Simulation summary

monoclinic Be4TiN4 (P2/c, no. 13)
functional: HSE06
theoretical direct band gap: 2.81 eV